Computed values

rev-vdW-DF2 gives ZrSi2-type HfSi2 a formation energy of -0.55 eV per atom.

r²SCAN+rVV10//rev-vdW-DF2 predicts that monoclinic platinum fluoride PtF5 [P2_1/c] (remark: not checked against measurements; open d shells are described poorly without a U) has a formation energy of -1.33 eV per atom.

optB88-vdW//rev-vdW-DF2 gives Cu9Al4 [P-43m] a formation energy of -0.20 eV per atom. When Cu9Al4 (P-43m) is measured, the formation enthalpy is -294 kJ/mol (298 K).

rev-vdW-DF2 gives orthorhombic iridium silicide Ir3Si4 [Pnma] a formation energy of -0.61 eV per atom.

RPBE on r²SCAN geometries predicts that cubic tantalum carbide TaC [Fm-3m] has a formation energy (against diamond) of -0.65 eV per atom.

optB88-vdW//rev-vdW-DF2 predicts that beta-Ta2H [C222] (remark: not checked against measurements) has a formation energy of -0.14 eV per atom. Experimentally, Ta2H (phase not stated) has a formation enthalpy of -32.6 kJ/mol, or -0.113 eV/atom (single crystal, 298 K).

r²SCAN+rVV10//rev-vdW-DF2 predicts that ZrZn22 [Fd-3m] (remark: not checked against measurements) has a formation energy of -0.08 eV per atom.

r²SCAN+rVV10//rev-vdW-DF2 gives V3B4 [Immm] (remark: not checked against measurements) a formation energy of -0.89 eV per atom. In the lab, V3B4 (Immm) shows a formation enthalpy of -486.6 kJ/mol, or -0.72047 eV/atom (298 K).

PBEsol on r²SCAN geometries gives Ti2CN [I41/amd] (an ordered alloy) a formation energy (against diamond) of -1.47 eV per atom.

optB88-vdW//rev-vdW-DF2 gives brookite TiO2 (remark: not checked against measurements) a formation energy of -3.31 eV per atom. In experiments on it, the formation enthalpy is -3.254 eV/atom (brookite, 298 K).

PBEsol on rescaled r²SCAN geometries predicts that hexagonal molybdenum carbide MoC [P-6m2] has a formation energy of -0.22 eV per atom. Experimentally, MoC (P-6m2) has a formation enthalpy of -8.4 kJ/mol (simple hexagonal, 298 K).

rev-vdW-DF2 gives V2B3 [Cmcm] (remark: not checked against measurements) a formation energy of -0.81 eV per atom. In the lab, it shows a formation enthalpy of -345.18 kJ/mol (298 K).

RPBE//rev-vdW-DF2 gives cubic rhodium hydride RhH [Fm-3m] (remark: not checked against measurements) a formation energy of 0.12 eV per atom.

rev-vdW-DF2 predicts that beta′-MoO3 (remark: not checked against measurements) has a formation energy of -2.04 eV per atom. Experiment gives MoO3 (MoO3 type, Pnma) a formation enthalpy of -745.6 kJ/mol (298 K).

RPBE//rev-vdW-DF2 predicts that D88 Zr5Si3 has a formation energy of -0.81 eV per atom. Experiment gives it a formation enthalpy of -613 kJ/mol.

rev-vdW-DF2 gives orthorhombic molybdenum iodide MoI4 [Cmc2_1] (remark: not checked against measurements; open d shells are described poorly without a U) a formation energy (from solid Mo and I₂ gas) of -0.48 eV per atom.